Calculated properties

Task: estimate the optB88-vdW result for the Sc_Mo defect in monoclinic WMoS2Te2 (No. 11) (substitution level 1/4) (remark: doubtful: it includes the strain energy of another functional's geometry).
Answer: substitution energy -1.74 eV

Q: What does HISS give for the (100) facet of monoclinic Ba2InTe4 (No. 11) (film 7.8 angstroms in thickness) (remark: doubtful: it includes the strain energy of another functional's geometry)?
A: The surface energy is 0.36 J/m2.